Calculations on cubic PdIn (No. 221) (r2SCAN-optimized geometry) with HSE06 yield a ρ₀λ product (constant mean free path approximation) of 9.10 ×10⁻¹⁶ Ω m². Calculations on rhombohedral Y2Zn17 (No. 166) (r2SCAN-optimized geometry) with PBEsol yield an a-axis ρ₀λ figure of merit in the constant-mean-free-path approximation of 19.8 ×10⁻¹⁶ Ω m², a c-axis ρ₀λ figure of merit in the constant-mean-free-path approximation of 18.8 ×10⁻¹⁶ Ω m² and a ρ×λ figure of merit (constant mean free path, from the isotropic average of the conductivity tensor) of 19.5 ×10⁻¹⁶ Ω m². Calculations on MgZn2-type ScOs2 (r2SCAN-optimized geometry) with r²SCAN yield an a-axis ρ₀λ figure of merit in the constant-mean-free-path approximation of 17.5 ×10⁻¹⁶ Ω m², a c-axis ρ₀λ figure of merit in the constant-mean-free-path approximation of 6.07 ×10⁻¹⁶ Ω m² and a ρ×λ figure of merit (constant mean free path, from the isotropic average of the conductivity tensor) of 10.7 ×10⁻¹⁶ Ω m². With r²SCAN, we obtain for tetragonal CsRu2As2 (No. 139) (r2SCAN-optimized geometry) an a-axis ρ₀λ figure of merit in the constant-mean-free-path approximation of 16.1 ×10⁻¹⁶ Ω m², a c-axis ρ₀λ figure of merit in the constant-mean-free-path approximation of 70.5 ×10⁻¹⁶ Ω m² and a ρ×λ figure of merit (constant mean free path, from the isotropic average of the conductivity tensor) of 21.7 ×10⁻¹⁶ Ω m². Calculations on cubic Laves phase Al2Lu (No. 227) with RPBE (remark: not checked against measurements) yield a ρ₀λ product (constant mean free path approximation) of 14.0 ×10⁻¹⁶ Ω m². With r²SCAN, we obtain for ThCr2Si2-type SrCo2Si2 (r2SCAN-optimized geometry) an a-axis ρ₀λ figure of merit in the constant-mean-free-path approximation of 21.2 ×10⁻¹⁶ Ω m², a c-axis ρ₀λ figure of merit in the constant-mean-free-path approximation of 17.4 ×10⁻¹⁶ Ω m² and a ρ×λ figure of merit (constant mean free path, from the isotropic average of the conductivity tensor) of 19.8 ×10⁻¹⁶ Ω m². Calculations on orthorhombic Cs5Cd2Tl11 (No. 38) (DFT-r2SCAN optimised structure, a0 < c0 < b0) with LAK yield an a-axis ρ₀λ figure of merit in the constant-mean-free-path approximation of 24.6 ×10⁻¹⁶ Ω m², a ρλ along the b axis at constant λ of 238 ×10⁻¹⁶ Ω m², a c-axis ρ₀λ figure of merit in the constant-mean-free-path approximation of 357 ×10⁻¹⁶ Ω m² and a ρ×λ figure of merit (constant mean free path, from the isotropic average of the conductivity tensor) of 63.0 ×10⁻¹⁶ Ω m². With LAK, we obtain for orthorhombic Ba2BiSb2 (No. 71) (structure optimized with r2SCAN, axes chosen so that c > b > a) (remark: without dispersion, so weakly bound layers or chains may lie too far apart) an a-axis ρ₀λ figure of merit in the constant-mean-free-path approximation of 36.2 ×10⁻¹⁶ Ω m², a ρλ along the b axis at constant λ of 12.8 ×10⁻¹⁶ Ω m², a c-axis ρ₀λ figure of merit in the constant-mean-free-path approximation of 249 ×10⁻¹⁶ Ω m² and a ρ×λ figure of merit (constant mean free path, from the isotropic average of the conductivity tensor) of 27.3 ×10⁻¹⁶ Ω m². With RPBE, we obtain for theta-CuAl2 (I4/mcm) (remark: not checked against measurements) an a-axis ρ₀λ figure of merit in the constant-mean-free-path approximation of 8.26 ×10⁻¹⁶ Ω m², a c-axis ρ₀λ figure of merit in the constant-mean-free-path approximation of 6.53 ×10⁻¹⁶ Ω m² and a direction-averaged ρ₀λ product (constant mean free path approximation) of 7.59 ×10⁻¹⁶ Ω m². With HSE06, we obtain for Zr5AlPb3 (P63/mcm) (r2SCAN structure) an a-axis ρ₀λ figure of merit in the constant-mean-free-path approximation of 39.0 ×10⁻¹⁶ Ω m², a c-axis ρ₀λ figure of merit in the constant-mean-free-path approximation of 13.3 ×10⁻¹⁶ Ω m² and a ρ×λ figure of merit (constant mean free path, from the isotropic average of the conductivity tensor) of 23.7 ×10⁻¹⁶ Ω m². With r2SCAN + SOC, we obtain for cubic LiMgAuSn (No. 216) (r2SCAN-optimized geometry) (remark: the lattice has imaginary phonons at 295 K in one or more functionals) a ρ₀λ product (constant mean free path approximation) of 34.3 ×10⁻¹⁶ Ω m². Calculations on tetragonal CaPd2P2 (No. 139) (r2SCAN-optimized geometry) with LAK yield an a-axis ρ₀λ figure of merit in the constant-mean-free-path approximation of 16.2 ×10⁻¹⁶ Ω m², a c-axis ρ₀λ figure of merit in the constant-mean-free-path approximation of 9.72 ×10⁻¹⁶ Ω m² and a ρ×λ figure of merit (constant mean free path, from the isotropic average of the conductivity tensor) of 13.3 ×10⁻¹⁶ Ω m².